With r2SCAN meta-GGA, we obtain for Se substituting for S in Ti3AgS6 (space group P-31c) (1 in 24) a lattice constant a of 5.962 Å, a lattice constant c of 12.80 Å, a mean distance from the doped site to its 4 nearest neighbours of 2.627 Å and a change in volume per atom of 0.539 %.
With HSE06 hybrid DFT, we obtain for Ti₆Ni₂N (space group C2/m) a theoretical band gap of 0.00 eV.
With DFT (PBEsol), we obtain for a Cd dopant on a Sn site in ZnSnSb₂ (zinc tin antimonide) (space group I4̄2d) (sublattice concentration 1/8) a substitution energy of 0.53 eV.
With HSE06 hybrid DFT, we obtain for the (100) Ni₇In₃ surface (space group C2/m) (slab thickness = 19.5 Å) (remark: doubtful: it includes the strain energy of another functional's geometry) a surface energy of 1.49 J/m².
With DFT (PBEsol), we obtain for the (101̄0) PdNiCu₂ surface (space group R3̄m) (slab thickness = 5.2 Å) a net magnetic moment of 0.13 μB per atom.
With N12, we obtain for neutral interstitial Sn in SnGe₁₃ (space group P1) (Sn-rich limit, 28-atom supercell) (remark: doubtful: it includes the strain energy of another functional's geometry) a formation energy of 3.25 eV.
Calculations on NiPtCu₁₂ (space group P1̄) with HSE06 hybrid DFT yield a theoretical band gap of 0.00 eV.
Calculations on a vanadium dopant on a W site in ZnWN₂ (space group P6₃mc) (sublattice concentration 1/8) with PET-OMat-S (machine-learned potential) yield a substitution energy of -0.42 eV.